pristine Si(100) in the p(2×2) asymmetric-dimer structure, band of the torsion of CH3 bonded to N (mixed with the motion of the slab's own bonds; 3 modes per cell) at the reacting site after the step HfCp(NMe2)3 → Hf(C5H5)(NMe2)2* + NMe2*, A_cell = 1.2 nm²
functional: rev-vdW-DF2
remark: not checked against measurements; the product may have lower forms; less sure, as it couples to atoms that were held
infrared intensity (per cell, field normal to the surface): 0.8 km/mol

NH3-mediated Si–N bond cleavage in the Si(NHSiH3)3-NH2 cluster model of SiN_x in water, 3 additional explicit H₂O, etchant at 1 mol L⁻¹, associative reaction path
functional: ωB97M-V/SMD//B3LYP-D4
remark: this method missed its lab check; the change with temperature is unreliable; ωB97M-V's Si-N barriers are far below those from measured etch rates
Gibbs energy barrier at 80 °C (largest rise from the reactants or any minimum reached first): 86.5 kJ/mol
log10 of the Eyring rate per bond in s⁻¹ (80 °C, 1 mol/L of etchant): 0.1